Computed values

Sr2Ga2Sn3 intermetallic [Cmcm, No. 63] / DFT (r2SCAN) / optical dielectric constant (real part, 633 nm) -2.6 / ε″(633 nm) 19
Ra2AmOsO6 (radium americium osmium oxide) [Fm-3m, No. 225] / DFT (r2SCAN) / intraband plasma frequency 0.31 eV / square root of the mean-square Fermi velocity 1.50 ×10⁵ m/s / product of resistivity and mean free path 858 ×10⁻¹⁶ Ω m² / current spin polarisation P 100 %
Ca3Ga3Al2 intermetallic [Cmcm, No. 63] / DFT (r2SCAN) / dNN(Ga–Al) 2.63 Å / dNN(Ca–Ga) 3.14 Å
FeAuO [Cm] / DFT (r2SCAN) / mean Bader basin volume V_Bader of Fe 9.7 Å^3 / mean Bader basin volume V_Bader of Au 20.3 Å^3 / mean Bader basin volume V_Bader of O 12.3 Å^3
(C6H10N2)Br2 [P-1, No. 2] / r²SCAN+rVV10 / unsigned quadrupole coupling constant (QCC) of Br 40.4 MHz / highest ν_NQR(Br) 23.1 MHz
Sr6SbP3 [P21/m, No. 11] / r²SCAN+rVV10 / elastic shear modulus 19.6 GPa / modulus of elasticity 50.1 GPa / Poisson's ratio ν 0.28 / theoretical density 3.62 g/cm3 / bulk modulus 37.5 GPa / universal anisotropic index 0.16
HfTi2Ta [P4/mmm] / DFT (r2SCAN) (remark: With all its spins parallel, the crystal lies 83 meV per spin above this order in r2SCAN, which is far less than in the model. So its spins don't follow the model, and none of these values can be relied on) / mean atomic spin moment of titanium including its induced spin density 1.94 μ_B
calcite-type nickel(II) carbonate / r²SCAN+U / 3d-projected electron count per Ni site in the occupied bands 8.2 / occupied Ni 3d band center relative to the valence band maximum -2.40 eV / 2p-projected electron count per C site in the occupied bands 1.4 / occupied C 2p band center relative to the valence band maximum -6.54 eV / 2p-projected electron count per O site in the occupied bands 4.8 / occupied O 2p band center relative to the valence band maximum -3.77 eV
LaMn3Ge2 (lanthanum manganese germanide) [P63/mmc, No. 194] / DFT (r2SCAN) / wavelength at the reflectance minimum 440 nm / R at the reflectance dip 36 %
CaLu2O4 (calcium lutetium oxide) [Pnma, No. 62] / DFT (r2SCAN) / DOS effective mass md* of the conduction band 0.85 m_e / electron effective density of states (Nc) at 300 K 2e+19 per cm³ / E_CB2 − E_CB1 0.38 eV / effective mass of holes 2.7 m_e / valence band DOS mass 3.8 m_e / effective density of states for holes at T = 300 K 1.9e+20 per cm³
Y3Mg2Zn2 intermetallic [C2/m, No. 12] / DFT (r2SCAN) / bulk modulus K 51 GPa
K3CeAc2O6 [C2/m] / r²SCAN+U / magnitude of the Ce spin magnetic moment with spin-orbit coupling 0.92 μ_B / net spin moment with SOC 0.99 μB per formula unit
Rh3Ir intermetallic [I4/mmm, No. 139] / DFT (r2SCAN) / avg. Bader charge (Rh) 0.05 e / avg. Bader charge (Ir) -0.16 e
Y2AuZn3 intermetallic [Fmmm, No. 69] / DFT (r2SCAN) / Fermi-level DOS projected onto Y 4d orbitals (per eV per Y atom) 1.02 / Fermi-level DOS projected onto Au 5d orbitals (per eV per Au atom) 0.066 / Fermi-level DOS projected onto Zn 3d orbitals (per eV per Zn atom) 0.010
RhPd8Au2 intermetallic [C2/m, No. 12] / DFT (r2SCAN) / net magnetization 0.29 T / spin polarisation P(EF) -69 %
Ba3SnS4 (barium tin sulfide) [Pmm2, No. 25] / r²SCAN+rVV10 shifted to the HSE06 gap / refractive index na at 589 nm 2.69 / refractive index along the b axis at 589 nm 2.69 / index of refraction for c-polarized light (589 nm) 2.38